First-principles data

We ran DFT (r2SCAN) on NaBa4Ru3O12 (space group P6_3mc, No. 186) and found that its maximum phonon frequency is 781 cm^-1, its average phonon wavenumber is 306 cm^-1, its Debye temperature from the mean phonon frequency is 588 K, its largest phonon DOS gap is 30 cm^-1, its zero-point energy (ZPE) is 57.0 meV atom⁻¹ and its constant-volume specific heat capacity at 298 K is 0.378 kJ/(kg K).